First-principles data

## (001) face of silicon (2×1 structure, rest of the surface covered with H), band of the Si-Cl stretch of Cl bonded to Si (mixed with the motion of the slab's own bonds; one mode per cell) at the reacting site after the step BCl3(g) → BCl2* + Cl* (at the two atoms of one dimer (bare Si and bare Si)), in-plane cell area of 2.4 nm²
PBEsol results
remark: the product may have lower forms
harmonic wavenumber: 515 cm-1

## β-Si3N4(0001) with 6.0 NH2 and 6.0 NH per nm², band of the antisymmetric C-H stretch of CH3 bonded to O (5 modes per cell) at the reacting site after the step N-H* + Hf(OMe)4 → N-Hf(OMe)3* + MeOH, 1.5 nm² cell
PBEsol results
remark: such values missed their lab check in r2SCAN+rVV10; the product may have lower forms
intensity-weighted ⟨ν̃_harm⟩: 2917 cm-1

## amorphous SiO<sub>2</sub> surface carrying 4.1 × 10¹⁴ OH/cm², band of the Si-O stretch of O bonded to Hf and Si (mixed with the motion of the slab's own bonds; one mode per cell) at the reacting site before the step O-H* + O-HfCl3* → (O)2HfCl2* + HCl (earlier: HfCl4 binds at O-H and loses Cl as HCl), in-plane cell area of 1.5 nm²
r2SCAN+rVV10 results
remark: such values missed their lab check in r2SCAN+rVV10; one small patch, and a learned potential made the glass
harmonic wavenumber: 1080 cm-1
harmonic wavenumber ν̃ of the deuterated analogue (D instead of H): 1082 cm-1

## hydroxylated α-Al<sub>2</sub>O<sub>3</sub>(0001) slab bearing 15.3 bridging OH per square nanometer of surface, band of the antisymmetric Mo-F stretch of F bonded to Mo (4 modes per cell) at the reacting site before the step O-MoF5* + H2O → O-MoF4(OH)* + HF (earlier: MoF6 binds at O-H and loses F as HF), in-plane cell area of 1.4 nm²
rev-vdW-DF2 results
remark: such values missed their lab check in r2SCAN+rVV10; less sure, as it couples to atoms that were held
intensity-weighted ⟨ν̃_harm⟩: 595 cm-1

## monoclinic hafnium oxide, N<sub>O</sub>-Y<sub>Hf</sub> complex, charge +4, at a 3-fold site of O, C1 symmetry, local vibrational mode: the 2nd highest of 3, mainly a stretch of O-N
RPBE at r2SCAN's lattice results
remark: its lab check passed, but had no case like this
harmonic wavenumber: 1122 cm-1